Calculated properties

Compound  Symmetry  System  Theory  Theoretical width of the largest electronic gap close to E_F [eV]  Theoretical energy gap between occupied and unoccupied states [eV]
ordered ZnSe₀.₆Te₀.₄  R3m  neutral tellurium self-interstitial (Teᵢ), 40 atoms/cell  vdW-DF3-opt2  0.537  0.537
AlGa₄PSb₄  Imm2  -  r²SCAN  0.487  0.487
YSc₄AlN₆ (yttrium scandium aluminum nitride)  Cm  selenium substitutional on nitrogen (SeN) (next to 1 Al, 3 Sc and 2 Y), on 1 of 12 sublattice sites  HSE  1.170  0.000
Na₂LaYSe₄ (sodium lanthanum yttrium selenide)  P2/m  neutral lanthanum self-interstitial (Laᵢ), 32 atoms/cell  HSE  2.125  0.000